Calculated properties

Compound; Symmetry; Functional; Result
Ta-Nb-Os compound TaNbOs8; #83; r2SCAN; ΔEf -0.02 eV/atom
yttrium vanadium iodide YVI5; #13; r2SCAN+U+rVV10; atomic volume 37.9 Å3/atom